Calculated properties

GGA-PBEsol predicts that the point defect Ni_Mn in Hf3Mn2Ir (No. 123) (on 1 of 8 sublattice sites) has a substitution energy of -0.52 eV.

AM05 predicts that Ru substituting for Pt in B20 PtAl (P213) (1 in 16) (remark: doubtful: it includes the strain energy of another functional's geometry) has a substitution energy of 1.43 eV.

r²SCAN+D4 predicts that the point defect Se_O in Li2CuO2 (No. 12) (on 1 of 12 sublattice sites) (remark: doubtful: it includes the strain energy of another functional's geometry) has a substitution energy of 3.86 eV.

r²SCAN+rVV10 gives the point defect N_O (site 2 of 4) in FeNbO4 (No. 12) (on 1 of 24 sublattice sites) (remark: not the ground state; doubtful: it includes the strain energy of another functional's geometry) a substitution energy of 4.44 eV.

GGA-PBEsol gives the point defect Ge_Sb in LiTl2SbCl6 (No. 12) (on 1 of 4 sublattice sites) a substitution energy of 0.68 eV.

r²SCAN gives the point defect Pt_Pd (site 2 of 2) in Pd2Al (No. 62) (on 1 of 16 sublattice sites) a substitution energy of -0.25 eV.

r²SCAN gives Fe substituting for Mn in ZrTi3Mn2 (P4/mmm) (1 in 8) a substitution energy of -0.28 eV.

AM05 gives the point defect Pb_Ag (next to 3 Te) in ordered RbAgSe0.5Te0.5 (No. 187) (on 1 of 8 sublattice sites) (remark: doubtful: it includes the strain energy of another functional's geometry) a substitution energy of 1.13 eV.